1. calcium tungstate (I41/a): hybrid DFT (HSE06) formation energy from the elements -2.67 eV atom⁻¹; vs expt.: formation enthalpy = -1645.2 kJ/mol (single crystal, 298 K)